{"compound": "Ir2Ga", "space_group": "Cmc21", "method": "DFT (r2SCAN)", "interband ε_2 at 0.5 eV": 35, "interband ε_2 at 0.75 eV": 57, "interband ε_2 at 1 eV": 37, "interband ε_2 at 1.25 eV": 38, "interband ε_2 at 1.5 eV": 41, "interband ε_2 at 2 eV": 33}
{"compound": "GdMg", "space_group": "P4/mmm", "method": "DFT (r2SCAN)", "rigidity modulus [GPa]": 24.6, "E-modulus [GPa]": 61.6, "Poisson coefficient": 0.25, "crystallographic density D_x [g/cc]": 5.33, "K [GPa]": 40.9, "universal elastic anisotropy (A_U)": 2.3, "experiment": "GdMg (CsCl type, Pm-3m): density 5.442 g/cm³ (powder, 302 K, X-ray diffraction)"}